{"compound": "TiNi2Pt", "space_group": "Cmcm", "method": "DFT-r2SCAN", "elastic tensor component C11 [GPa]": 370, "elastic tensor component C12 [GPa]": 167, "elastic tensor component C13 [GPa]": 147, "elastic tensor component C22 [GPa]": 379, "elastic tensor component C23 [GPa]": 132, "elastic tensor component C33 [GPa]": 401}
{"compound": "CrNiRu", "space_group": "#11", "method": "DFT-r2SCAN", "max. atomic-sphere spin moment ms [Bohr magnetons]": 2.14}
{"compound": "TlSc₂I₆", "space_group": "#12", "method": "r2SCAN+rVV10", "Sc-projected spin moment magnitude from a calculation with spin-orbit coupling [Bohr magnetons]": 0.33}
{"compound": "C5H6NO7V3", "space_group": "P21", "method": "r2SCAN+rVV10 shifted to the HSE06 gap", "refractive index (589 nm, nearly ⊥ bc plane)": 1.91, "index of refraction along b at a wavelength of 589 nm": 1.98, "refractive index at 589 nm at 8° to the c axis": 2.01}
{"compound": "germanium ditelluride", "space_group": "#15", "method": "r2SCAN+rVV10", "nearest-neighbour Ge–Te distance [Å]": 2.60}
{"compound": "K₃Sc₃US₈", "space_group": "#166", "method": "r2SCAN+rVV10", "average Bader charge of K [e]": 0.81, "average Bader charge of Sc [e]": 1.89, "average Bader charge of U [e]": 2.10, "average Bader charge of S [e]": -1.27}
{"compound": "ZnIn₂Se₃S", "space_group": "#1", "method": "r2SCAN+rVV10", "E above hull [meV/atom]": 10, "crystal binding energy relative to isolated atoms [eV per atom]": 3.35, "volumetric mass density [g/cm3]": 5.14}
{"compound": "KNpI6", "space_group": "C2/m", "method": "r2SCAN+rVV10", "effective hole mass for density of states calculations [m0]": 2.6, "effective density of states in the valence band at 300 K [cm⁻³]": 1.1e+20, "VB1–VB2 splitting in the spin channel of the VBM [eV]": 0.07}
{"compound": "K₂RuBr₂F₄", "space_group": "#12", "method": "DFT-HSE06", "calculated VBM–CBM gap [eV]": 1.84}
{"compound": "Fe3Co", "space_group": "Cmmm", "method": "DFT-r2SCAN", "Fe 3d partial density of states at the Fermi level per eV per Fe atom": 0.39, "Co 3d partial density of states at the Fermi level per eV per Co atom": 0.21}
{"compound": "La3Rh7Sn2", "space_group": "R-3m", "method": "DFT-r2SCAN", "Sn 5s orbital occupancy per atom": 1.3, "mean energy of the filled tin 5s states measured from the Fermi level [eV]": -8.26, "Sn 5p orbital occupancy per atom": 2.5, "mean energy of the filled tin 5p states measured from the Fermi level [eV]": -3.85}
{"compound": "ScNi", "space_group": "#221", "method": "DFT-r2SCAN", "wavelength of the dip in R(λ) [nm]": 550, "reflectance at the dip [%]": 31}
{"compound": "Ba₂ZnOsO₆", "space_group": "#225", "system": "osmium-189 Mössbauer spectra", "method": "DFT-r2SCAN", "Os Mössbauer isomer shift with respect to the ¹⁸⁹Ir source [mm/s]": -0.78, "Os Mössbauer quadrupole coupling constant e²qQ [mm/s]": 0.00}
{"compound": "LuCu₆O₈I", "space_group": "#225", "method": "DFT-r2SCAN", "ΔEf [eV per atom]": -1.23}
{"compound": "BiGaRuO6", "space_group": "P42nm", "method": "DFT-r2SCAN", "effective mass of electrons [m0]": 0.28}
{"compound": "barium zirconate", "space_group": "#140", "method": "DFT-r2SCAN", "unsigned quadrupole coupling constant (QCC) of Zr [MHz]": 0.035, "highest-frequency Zr NQR line [MHz]": 0.011}